{"compound": "hexagonal Mo3K2As3", "space_group": "P-6m2", "system": "neutral H interstitial, 32-atom cell", "method": "GGA-PBEsol", "N(E) within ~0.4 eV of E_F [states/eV per atom]": 0.461}
{"compound": "monoclinic In7As2Sb5", "space_group": "C2/m", "system": "neutral Sb on the As site, 42-atom cell", "method": "HSE06 hybrid DFT", "N(E) within ~0.4 eV of E_F [states/eV per atom]": 0.476}
{"compound": "trigonal Cu2MgCa2", "space_group": "P-3m1", "method": "GAM", "remark": "doubtful: it relaxed to a cell whose proportions differ from the given one's by over 8%", "N(E) within ~0.4 eV of E_F [states/eV per atom]": 0.684}
{"compound": "TaW7", "space_group": "P-4m2", "system": "neutral H interstitial, 32-atom cell", "method": "HSE06 hybrid DFT", "N(E) within ~0.4 eV of E_F [states/eV per atom]": 0.352}
{"compound": "Hf6PdCu", "space_group": "C2/m", "system": "Cd substituting for Cu, 1 in 4", "method": "r2SCAN meta-GGA", "N(E) within ~0.4 eV of E_F [states/eV per atom]": 0.846}
{"compound": "TiIrPt2", "space_group": "P4/mmm", "method": "r²SCAN-L", "N(E) within ~0.4 eV of E_F [states/eV per atom]": 0.527}
{"compound": "L12 InPt3", "system": "Sb substituting for Pt, 1 in 24", "method": "HSE12s", "N(E) within ~0.4 eV of E_F [states/eV per atom]": 0.361}
{"compound": "trigonal Sn6Ge5Si", "space_group": "P3m1", "method": "BEEF-vdW", "N(E) within ~0.4 eV of E_F [states/eV per atom]": 0.166}
{"compound": "monoclinic Mo2Ti4Si5", "space_group": "C2/c", "system": "As substituting for Si (next to 4 Mo, 2 Si and 4 Ti), 1 in 20", "method": "r²SCAN+SOC", "N(E) within ~0.4 eV of E_F [states/eV per atom]": 0.465}
{"compound": "trigonal Al3ZnMg3Ge2", "space_group": "P31m", "system": "neutral Al vacancy, 27-atom cell", "method": "EV93", "N(E) within ~0.4 eV of E_F [states/eV per atom]": 0.292}
{"compound": "cubic perovskite BaNbO3", "space_group": "Pm-3m", "system": "Zr substituting for Nb, 14.3% Zr", "method": "HSE06 hybrid DFT", "N(E) within ~0.4 eV of E_F [states/eV per atom]": 0.194}
{"compound": "tetragonal ZnIr9V2", "space_group": "P4/mmm", "system": "Ga substituting for Zn, 1 in 4", "method": "r²SCAN+SOC", "N(E) within ~0.4 eV of E_F [states/eV per atom]": 0.720}